Calculated properties

[r2SCAN on HSE06 geometries] GaAs, Ga_As–Ga_As pair, q = +1, S = 1/2, approximate Cs symmetry (remark: the ground state is unsure): net spin magnetization summed over all As sites = 0.42 electrons, net spin magnetization summed over all Ga sites = 0.58 electrons
[r2SCAN on HSE06 geometries] wurtzite GaN [P63mc], As on N's site next to Fe on Ga's site, charge 0, spin 5/2, about C3v symmetry: net spin magnetization summed over all As sites = 0.19 electrons, net spin magnetization summed over all Fe sites = 3.85 electrons, net spin magnetization summed over all Ga sites = 0.18 electrons, net spin magnetization summed over all N sites = 0.77 electrons